Calculated properties

r²SCAN run on amorphous InGaZnO4 (cooled at 3 K/ps), O atom (bonded to 3 Ga at 1.89 to 1.92 Å), defect-free, quenched sample 1 (remark: such values missed their lab check; a learned potential made the glass) finished: ¹⁷O quadrupole coupling C_Q (eQV_zz/h) = 5.34 MHz, η (EFG) = 0.54